Simulation summary

According to r2SCAN, harmonic, Hg₃AgSbO₆ (#167) has an average force constant of the Sb atoms from the r2SCAN meta-GGA of 526 N/m.